Computed values

| Compound | Space group | Case | Theory | Remark | Result |
|---|---|---|---|---|---|
| wurtzite AlN | P63mc | Sc on Al's site next to Si on Al's site, charge +1 | r2SCAN | such values missed their lab check | initial-state N 1s binding-energy shift from the perfect crystal (one atom 1.1 Å from the defect's centre) 0.91 eV; initial-state N 1s binding-energy shift from the perfect crystal (one atom 2.3 Å from the defect's centre) 1.30 eV; initial-state N 1s binding-energy shift from the perfect crystal (one atom 2.4 Å from the defect's centre) 1.22 eV; initial-state N 1s binding-energy shift from the perfect crystal (one atom 2.6 Å from the defect's centre, the lower in value of 2 sorts there) 0.21 eV; initial-state N 1s binding-energy shift from the perfect crystal (one atom 2.6 Å from the defect's centre, the higher in value of 2 sorts there) 0.35 eV; initial-state N 1s binding-energy shift from the perfect crystal (one atom 3.2 Å from the defect's centre) 1.14 eV |
| Ge-Ge bond oxidation of Ge(GeH3)2(OH)-GeH3 (germanium cluster model) by H2O2 with HCl in aqueous solution | - | one-step oxidation mechanism, with 3 additional explicit waters, etchant as a preformed complex at 1 M | ωB97M-V/SMD//B3LYP-D4 | this method missed its lab check; the change with temperature is unreliable; ωB97M-V's barriers for Ge and SiGe are far above those from measured etch rates | Gibbs energy barrier at 80 °C (largest rise from the reactants or any minimum reached first) 139.0 kJ/mol; log10 of the Eyring rate per bond in s⁻¹ (80 °C, 1 mol/L of preassociated etchant) -7.7 |
| ferroelectric orthorhombic hafnium oxide | - | migration of the S_O–v_O pair, path: the lowest for long-range travel along one line, charge 0 | PBEsol | not checked against measurements | migration barrier 2.61 eV |
| α-cristobalite SiO2(101) surface with 4.9 single silanol groups per nm² | - | band of the bend of OH bonded to Hf and Si (mixed with the Si-O stretch of O bonded to Hf and Si; one mode per cell) at the reacting site before the step O-HfCl(OH)2* + H2O → O-Hf(OH)3* + HCl (earlier: HfCl4 binds at O-H and loses Cl as HCl, then H2O replaces the grafted group's Cl with OH, releasing HCl (twice)), cell area 1.6 nm² | r2SCAN+rVV10 | not checked against measurements | infrared intensity (per cell, field normal to the surface) 4.4 km/mol |